formula	space group	method	result
monoclinic Nd₂Ta₂O₇Cl₂	C2/m	r²SCAN	theoretical density 7.23 g/cm^3; energy relative to competing phases -16 meV per atom
Sc2MgN	P63/mmc	r²SCAN	theoretical density 2.99 g/cm^3; energy relative to competing phases 48 meV per atom; cohesive energy (E_coh) 4.71 eV per atom; total DOS at the Fermi energy 0.51 per eV per atom
orthorhombic Cu₂Sc₂O₅	Pna2₁	r²SCAN+U	theoretical density 4.89 g/cm^3; energy relative to competing phases 27 meV per atom
orthorhombic Y₂CuGaGe₂	Pmm2	r²SCAN	theoretical density 6.33 g/cm^3; energy relative to competing phases -4 meV per atom; cohesive energy (E_coh) 4.56 eV per atom; total DOS at the Fermi energy 0.38 per eV per atom